GAM gives a (10-11) slab of Fe4Ni (~8 Å thick ({733} of the parent cubic lattice), outermost Fe replaced by Mn) a magnetic moment per atom of 2.50 μB/atom.
GAM predicts that the neutral point defect Ge_{i} in Fr2GeP2 (Ibam, #72) (30-atom cell, μi = μi(pure element)) (remark: doubtful: it includes the strain energy of another functional's geometry) has an energy of formation of 2.33 eV.
PBEsol+DMFT predicts that HfZr2Au2NiAl3 (Amm2, #38) has a largest lasting magnetic moment of any d shell in the paramagnetic regime of 0.027 μB, a maximum equal-time d-shell moment of 1.011 μB and a ratio of the quasiparticle effective mass to the band mass of 1.016.
DFT (PBEsol) predicts that the (010) surface of NaAuSe2 (P21/c, #14) (slab thickness = 12.5 Å) has an ionisation energy of 4.59 eV.
DFT (r2SCAN) gives the point defect Ge_{O} (next to 4 Ca) in cubic pyrochlore calcium pyrotantalate (1 out of 28) a theoretical maximum bandgap in the neighbourhood of the Fermi energy of 2.018 eV and a theoretical HOMO-LUMO energy gap ΔEHL of 0.196 eV.
hybrid DFT (HSE06) predicts that the point defect Te_{S} (site 2 of 2) in ordered AgBS1.5Se0.5 (C2, #5) (1 out of 12) has a theoretical maximum bandgap in the neighbourhood of the Fermi energy of 2.483 eV and a theoretical HOMO-LUMO energy gap ΔEHL of 2.483 eV.
PET-OMat-S (machine-learned potential) predicts that the neutral point defect C_{i} in Hf4MoC5 (R-3m, #166) (30-atom cell, μi = μi(pure element)) has an energy of formation of 3.98 eV.
optB88-vdW gives the neutral point defect V_{Ru} (14-fold site) in TiRu4NiAl2 (R-3m, #166) (32-atom cell, μi = μi(pure element)) (remark: doubtful: it includes the strain energy of another functional's geometry) an energy of formation of 1.61 eV.
DFT (r2SCAN) gives LiAgMn2Zr2S8 (Imm2, #44) (remark: not the ground state) a volume of 20.5 A^3/atom.
DFT (r2SCAN) gives the (0001) surface of Rh2NiAl4 (R-3m, #166) (slab thickness = 20.0 Å) a surface energy σ of 1.62 J/m².
DFT (r2SCAN) predicts that the (0001) surface of cobalt(III) selenide (R-3c, #167) (slab thickness = 7.7 Å) has an EA of 5.50 eV.
hybrid DFT (HSE06) gives the (100) surface of Ca2SnS4 (Pbam, #55) (slab thickness = 17.6 Å) a mean nearest-neighbour distance of 2.604 Å, a separation of the film's two opposite outermost atomic planes of 17.32 Å and a smallest interatomic separation of 2.426 Å.
DFT (r2SCAN) gives La4PtPd3 (Pmm2, #25) a DOS near EF (about ±0.4 eV) of 0.737 states/eV per atom, an arithmetic mean of the Voigt and Reuss shear moduli of 18.35 GPa, a Hill Young's modulus EH of 50.85 GPa, a polycrystalline Poisson's ratio ν (Hill average) of 0.386, a polycrystalline P-wave velocity of 3.369 km s⁻¹ and a transverse acoustic velocity vT in polycrystalline form of 1.452 km s⁻¹.
r²SCAN+rVV10 gives Ni substituting for Co (site 1 of 7) in Co7Ag5Cu2 (P3m1) (14.3% Ni) a DOS near EF (about ±0.4 eV) of 0.625 states/eV per atom, a DOS spin polarization near EF of -56.23 %, a total magnetic moment per cell of 11.9 μB and a largest on-site spin moment of 2.003 μB.
mBEEF gives In14Ga2GeP15 (P1, #1) a theoretical maximum bandgap in the neighbourhood of the Fermi energy of 0.697 eV and a theoretical HOMO-LUMO energy gap ΔEHL of 0.000 eV.
MACE-MPA-0 (machine-learned potential) predicts that Sn substituting for Ir in Cr3Ir (Pm-3n) (1 in 8) has a substitution energy E_sub of 1.37 eV.
DFT (r2SCAN) predicts that the (100) surface of Ba2PbF6 (Immm, #71) (slab thickness = 6.4 Å) has an ionisation energy of 5.91 eV.
hybrid DFT (HSE06) predicts that Y2Hf2Ir3 (R-3m) has a theoretical electronic band gap of 0.00 eV.
DFT (PBEsol) gives a (10-10) slab of Ag2CrO2 (thickness ≈ 10 Å) an a-axis lattice constant of 2.909 Å, a b-axis length of 8.667 Å, a mean nearest-neighbour distance of 2.036 Å and a thickness between the outermost atoms of 9.235 Å.
hybrid DFT (HSE06) gives the neutral point defect v_{Se} (next to 1 Hf and 2 Ti) in a sheet of HfTiVSe6 (27 atoms per supercell) a DOS spin polarization near EF of 54.07 %, a total magnetic moment per cell of 5.002 μB and a largest on-site spin moment of 1.924 μB.
DFT (PBEsol) gives the (010) surface of ordered In0.5Al0.5N (Pna21, #33) (slab thickness = 10.0 Å) a surface energy σ of 1.88 J/m².
HSE12s gives the neutral point defect Ta_{V} (site 2 of 2) in TaWV2S8 (Pmm2, #25) (24 atoms per supercell) a total magnetic moment per cell of 5.833 μB and a largest on-site spin moment of 1.665 μB.
DFT (LDA) gives Sc7NiBr12 (R-3) a largest on-site spin moment of 0.000 μB.
DFT (r2SCAN) predicts that the point defect Ga_{Ge} (6-fold site) in hafnium digermanide (C2/c, #15) (1 out of 20) has a DOS near EF (about ±0.4 eV) of 0.233 states/eV per atom.
DFT (r2SCAN) predicts that RuOsPO5 (C2/c) has a DOS near EF (about ±0.4 eV) of 0.138 states/eV per atom and an Os2PO5–Ru2PO5 mixing energy (I41/amd endmembers as reference) of -5.236 meV per atom.
DFT (PBEsol) gives the (110) surface of Ba2CaSeO6 (Fm-3m, #225) (slab thickness = 8.7 Å) a surface energy σ of 1.23 J/m².
DFT (r2SCAN) gives CaPdRhGe2 (I-4m2, #119) an a-axis lattice constant of 4.178 Å and a lattice parameter c of 10.42 Å.
hybrid DFT (HSE06) predicts that the (010) surface of Sc2PtSn (P21/m, #11) (slab thickness = 4.4 Å) has an EA of 3.68 eV.
hybrid DFT (HSE06) gives the neutral point defect Mg_{Sn} in Mg4Ag3Sn (R-3m, #166) (32 atoms per supercell) a DOS near EF (about ±0.4 eV) of 0.247 states/eV per atom.
hybrid DFT (HSE06) predicts that the (110) surface of Sc8FeCu2 (C2/m) (8.9 Å film) has a DOS near EF (about ±0.2 eV) of 0.687 states/eV per atom.
optB86b-vdW gives the (10-11) surface of tin ditelluride (P-3m1, #164) (slab thickness = 9.3 Å) a DOS near EF (about ±0.2 eV) of 0.770 states/eV per atom.
rMS-RPBEl predicts that the neutral point defect As_{P} (site 2 of 2) in La6As2P3S (C2/m, #12) (36 atoms per supercell) has a DOS near EF (about ±0.4 eV) of 0.222 states/eV per atom.